Simulation summary

Crystal & Symmetry & System & Theory & N(E) within ~0.4 eV of EF [states/eV per atom] \\
\hline
ordered SrGa0.5Al3.5 & #115 & neutral antisite Al on the Ga sublattice (Al_Ga), supercell size: 40 atoms & HSE03 & 0.228 \\